DFT results

Within r2SCAN+rVV10, octafluorocyclobutane adsorbed on bare amorphous InGaZnO4 (molecularly adsorbed at 0.86 per nm²) (remark: one small patch, and a learned potential made the glass) is found to have a shortest non-bonded adsorbate F to surface Zn distance of 2.88 Å, a maximum adsorption-induced C–F bond length change of 0.013 Å and a maximum change in C–C bond length upon adsorption of 0.011 Å.